First-principles data

r²SCAN+rVV10 predicts that InMe3 adsorbed on Mo(110), with half a layer of O in threefold hollows (2×1) (molecular adsorbate, areal density 0.89 nm⁻²) (remark: at best metastable, as a reacted form is lower in r2SCAN+rVV10) has a net Bader charge on the adsorbate of 0.03 e and a work function change on adsorption of -0.20 eV. HSE06-D3(BJ)//r²SCAN+rVV10 gives (cyclopentadienyl)tris(dimethylamido)hafnium adsorbed on a full inhibitor layer of butyltrihydroxysilane (bound by Si(nBu)(OH)3 + H* → SiC4H11O2* + H2O; 2.8 per nm²) on amorphous SiO2 surface bearing 4.1 OH groups per nm² (cell footprint 1.45 nm²) (remark: not checked against measurements; one patch of a glass that a learned potential made; the slab has a lower form) a molecular adsorption energy (negative if bound) of -1.00 eV. r²SCAN (VASP) gives phosphorus occupying the silicon site at a fault with the (4,1) stacking sequence on the (0001) plane of carborundum (P63mc, no. 186) (4H polytype, Zhdanov symbol read towards the Si-terminated face, charge state q = +1) (remark: not checked against measurements; uncertain by about 0.005 eV from the potential step across the fault) a segregation energy (on the site nearest the fault plane, negative if bound, from the bulk's cubic site, from the side of the polar fault on which the guest's energy is lower) of 0.101 eV and a segregation energy (on the lowest site near the fault, negative if bound, from the bulk's cubic site, from the side of the polar fault on which the guest's energy is lower) of -0.003 eV. r²SCAN+rVV10 gives the reaction O-H* + MoO2Cl2 → O-MoO2Cl* + HCl at a full inhibitor layer of acetic acid (bound by AcOH + OH* → C2H3O2* + H2O; 5.7 per nm²), less one molecule per cell, on wurtzite-type CoO(0001) surface with a bridging OH coverage of 5.7 nm⁻² (model of the native oxide of Co) (cell footprint 1.40 nm²) (remark: not checked against measurements) a reaction energy (from the separated reactants to the adsorbed products) of -1.39 eV and a reaction energy (from the separated reactants to the separated products) of -0.93 eV. PBE0-D3(BJ)//ωB97X-D3(BJ) predicts that gaseous CF3CH2CHF2 (name: 1,1,1,3,3-pentafluoropropane) (remark: the ion is at best metastable) has an adiabatic ionization energy of 11.83 eV. PBE0-D3(BJ)//ωB97X-D3(BJ) gives the gas-phase abstraction MoO2F2 + H → MoO2F + HF (remark: the same calculation in ωB97M-V missed its lab check on activation energies) an activation enthalpy at 298 K (from separated reactants, doublet path) of 50.1 kJ/mol. r²SCAN gives an O atom (bonded to 3 In and 1 Zn; 3.10 Å from the defect) at an O vacancy holding two H (charge 0; as two H on metals; the missing O was bonded to 2 In and 2 Zn; nearest metals Zn at 2.0 Å, In at 2.1 Å, In at 2.2 Å, Zn at 2.5 Å and Zn at 3.4 Å) in amorphous In-Ga-Zn-O (In:Ga:Zn = 2:1:1) (remark: not checked against measurements; a learned potential made the glass; with the core hole its sign may differ) an initial-state O 1s binding-energy shift (relative to its element's mean in the defect-free film) of 0.40 eV and an initial-state O 1s binding-energy shift (relative to the same atom without the defect) of 0.29 eV. rev-vdW-DF2//r²SCAN+rVV10 gives the reaction Si-H* + Hf(MeCp)2Me(OMe) → Si-OMe* + HfH(MeCp)2Me (Hf(MeCp)2Me(OMe) = methoxo(methyl)bis(methylcyclopentadienyl)hafnium) on Si(100)-(2×1), with one H on each dimer atom (1.18 nm² cell) (remark: not checked against measurements) a reaction energy (from the separated reactants to the separated products) of 0.67 eV. HSE06 predicts that interstitial Mn (Mn_i) diffusion in anatase titanium(IV) oxide (path: the lowest for long-range travel, charge +3) (remark: the supercell may bias an open shell's anisotropy; not checked against measurements) has a slope of the migration barrier with tensile biaxial strain in the (001) plane of 44 meV/%, a slope of the migration barrier with tensile strain under uniaxial stress along [100] (minimum over orientations) of -55 meV/% and a slope of the migration barrier with tensile strain under uniaxial stress along [100] (maximum over orientations) of 90 meV/%. LDA on r²SCAN+rVV10 geometries predicts that a shorted capacitor of polar (Pca21) Hf0.5Zr0.5O2 (001) between Ti-ended TiN(111) electrodes (8 cation planes thick, ordered alloy, rock-salt TiN strained to fit the film, abrupt single-domain model, polarization counted from cubic fluorite, with 1 O added for each outermost cation at its top interface) (remark: not checked against measurements) has an energy difference between the polarities (polarized up minus down) of -0.14 J/m². r²SCAN-D4//ωB97X-D3(BJ) gives the gas-phase EI fragmentation pathway Co(CO)2(NO)(PH3) + e⁻ → [Co(CO)2(NO)]⁺ + PH3 + 2e⁻ (remark: not checked against measurements) a thermochemical threshold energy at 0 K of 9.68 eV. r²SCAN predicts that P substituting for Al at the Σ5 (210)[001] symmetric tilt grain boundary in L12 Al3Sc (one solute atom per 1.12 nm²) (remark: not checked against measurements) has a segregation energy from a substitutional site in bulk Al3Sc (negative if bound) (most stable site) of -0.97 eV. HISS gives Mn on Si's site in zinc-blende SiGe (F-43m) (an ordered alloy, net spin 2 μB at charge +1 and 3 μB at charge 0) (remark: may be a broken-symmetry spin state) a mass-weighted displacement ΔQ between the charge states (+1/0) of 1.67 amu^½ Å and a largest displacement of an atom between the charge states (+1/0) of 0.06 Å. PBEsol predicts that perovskite AgNbO3 (stress-free, space group P21/c, pseudocubic axes a ≤ b ≤ c, single domain at 0 K and fixed strain) (remark: the same calculation in r2SCAN+rVV10 missed its lab check) has a static permittivity along a of 73.7, a static permittivity along b of 73.7 and a static permittivity along c of 35.2. HSE06 on r²SCAN+rVV10 geometries gives a substrate-free HfO2 film 2 cation layers thick, cut parallel to the (010) plane of the monoclinic P21/c crystal (bare surfaces) (remark: not checked against measurements; it may have no barrier to the lower form; only metastable) a surface energy (mean of both faces) of 2.2 J/m², an energy relative to the bulk monoclinic (P21/c) phase of 1783.2 meV per cation and a magnitude of the difference between its faces' vacuum levels of 0.01 eV. ωB97M-V/SMD//B3LYP-D4 gives the aqueous reaction H2O2 + S(GeH3)(GeH2OH) → H2O + S(GeH3)(OGeH2OH) (undissociated molecules at 1 mol/L in pure water, no explicit solvent) (remark: checked against only a few measurements) a Gibbs energy of reaction at 25 °C of -175.1 kJ/mol and an electronic energy of reaction of -188.7 kJ/mol.